PBEsol+DMFT gives geikielite (MgTiO3) (R-3) a largest long-lived d-shell local moment in the paramagnetic state of 0.012 μ_B and a max. d-shell μ_inst of 1.167 μ_B.